Q: What does DFT (PBEsol) give for monoclinic Fr₆H₂BrF₃ (Cm) (remark: doubtful: the cell and its end members may not have kept one structure)?
A: The energy of mixing from Fr3HF2 and Fr3HBr2 in the P-3m1 structure is 26.84 meV/atom.